DFT results

formula; space group; method; remark; enthalpy of formation [eV per atom]
C5H5NTe3; P-1, no. 2; DFT-LDA; doubtful: it includes the strain energy of another functional's geometry; 0.31
NbW3S4Se4; Imm2, no. 44; DFT-LDA; doubtful: it includes the strain energy of another functional's geometry; -0.88
Si4Ge7C5; Pm; r2SCAN meta-GGA; -; 0.56
Mn-Fe-Co-Ni compound MnFeCo3Ni3; Amm2, no. 38; PET-OMat-S (machine-learned potential); -; -0.03
Sc4PtCu2Ga; R-3m; DFT (PBEsol); -; -0.64
HgZnSeTe; P3m1, no. 156; DFT-LDA; doubtful: it includes the strain energy of another functional's geometry; -0.25
TiNbGa2As2 (titanium niobium gallium arsenide); P4mm, no. 99; rev-vdW-DF2; doubtful: it includes the strain energy of another functional's geometry; -0.47
RuPt3Ni4Ge4; P3m1; TM; doubtful: it includes the strain energy of another functional's geometry; -0.26
YScCu2Te4 (yttrium scandium copper telluride); P2/m, no. 10; N12; -; -0.75
Sr-Pt-Cu compound SrPtCu4; P-6m2, no. 187; r2SCAN meta-GGA; -; -0.26
K2N2F; C2/m, no. 12; r2SCAN+rVV10; -; -1.33
InGaAl3O8 (indium gallium aluminum oxide); Cm, no. 8; WC; doubtful: it includes the strain energy of another functional's geometry; -2.31